Formula	Symmetry	Method	Result
KAu₃Te₂	P3̄m1, no. 164	r2SCAN	density 7.42 g/cm³; energy above competing phases 31 meV/atom; cohesive energy 3.00 eV/atom
CoMn₂ReO₆	P1̄, no. 2	r2SCAN+U	density 6.45 g/cm³; energy above competing phases 43 meV/atom